| formula | space group | method | result |
|---|---|---|---|
| potassium trichlorostannate (KSnCl3) | No. 62 | r²SCAN+rVV10 | mean K Bader volume 21.4 Å³; mean Sn Bader volume 21.7 Å³; mean Cl Bader volume 31.5 Å³ |
| Cs2Pd2Te4U | No. 12 | r²SCAN+rVV10 | D(EF) with spin-orbit interaction 0.36 per eV per atom |
| ZrGe2O6 | P-31m | r²SCAN shifted to the HSE06 gap | direct absorption edge (α = 1 μm⁻¹) 5.50 eV; calculated onset–gap separation (E_onset − E_gap) 0.17 eV; direct absorption edge (α = 10 μm⁻¹) 6.00 eV; direct-transition absorption coefficient α(589 nm) 0.00 per μm; ideal PCE at 0.5 μm absorber thickness (direct transitions only) 0.0 % |
| Mo2Ni | No. 139 | r2SCAN | mean net atomic charge of Mo from Bader analysis 0.24 e; mean net atomic charge of Ni from Bader analysis -0.47 e |
| cascandite (CaHO9ScSi3) | - | HSE06 | calculated E_gap 7.19 eV |
| silver selenide (Ag2Se) | No. 63 | r2SCAN | intraband plasma frequency 1.71 eV; Fermi velocity vF (rms) 4.43 ×10⁵ m/s; resistivity–mean free path product (ρλ) 89.8 ×10⁻¹⁶ Ω m²; plasma frequency along the direction where it is lowest 1.00 eV; ħω_p (max) 2.24 eV; ρλ along the most favorable axis 54.2 ×10⁻¹⁶ Ω m² |
| Ag2O12SrV4 | No. 125 | r2SCAN | principal EFG component Vzz at the Ag site 4.18 ×10²¹ V/m²; EFG asymmetry parameter η at the Ag site 0.29; principal EFG component Vzz at the Sr site 4.14 ×10²¹ V/m²; EFG asymmetry parameter η at the Sr site 0.00; modulus of the strontium nuclear quadrupole coupling e²Qq/h 30.5 MHz; maximum strontium nuclear quadrupole resonance (NQR) frequency 5.09 MHz |
| As2Ni7Te | No. 139 | r2SCAN | number of 3d electrons per nickel atom in filled states 8.9; centre of gravity of the occupied Ni 3d states with respect to the Fermi energy -2.05 eV; number of 4s electrons per arsenic atom in filled states 1.6; centre of gravity of the occupied As 4s states with respect to the Fermi energy -12.96 eV; number of 4p electrons per arsenic atom in filled states 3.9; centre of gravity of the occupied As 4p states with respect to the Fermi energy -5.37 eV |
| Br5KLiPu | No. 15 | r²SCAN+rVV10 | energy above the hull (EAH) 59 meV per atom; atomisation energy per atom 3.57 eV/atom; density ρ 4.24 g/cm^3; ΔHf (incl. SOC) -1.849 eV/atom |
| NbNiS2 | No. 14 | r²SCAN+rVV10 | solar-weighted absorptance of an optically thick sample 58 %; visible light transmittance of a 10 nm film 36 %; width of the photon-energy range with hyperbolic dispersion 0.00 eV; avg. Im ε_inter for λ from 800 to 2500 nm 17 |
| BO3Rb2 | No. 194 | r2SCAN | ΔHf -1.98 eV/atom |
| Al10Fe2U | No. 63 | r2SCAN | number of 6d electrons per uranium atom in filled states 3.1; centre of gravity of the occupied U 6d states with respect to the Fermi energy -3.06 eV; number of 5f electrons per uranium atom in filled states 3.0; centre of gravity of the occupied U 5f states with respect to the Fermi energy -0.52 eV; number of 3d electrons per iron atom in filled states 7.1; centre of gravity of the occupied Fe 3d states with respect to the Fermi energy -1.60 eV |
| Mn2NbPt | No. 123 | r2SCAN | wavelength of the dip in reflectivity 400 nm; reflectance at the dip 53 % |
| Ga2Mn3Zn | No. 123 | r2SCAN | total magnetic moment per atom 0.58 Bohr magnetons per atom |
| Hf4Ir3Zn | No. 139 | r2SCAN | R(450 nm) 41 %; R(550 nm) 44 %; R(633 nm) 54 %; R(650 nm) 55 % |
| Zr2GaAl2 | Fdd2 | r2SCAN | C44 80.1 GPa; C55 82.7 GPa; C66 63.1 GPa |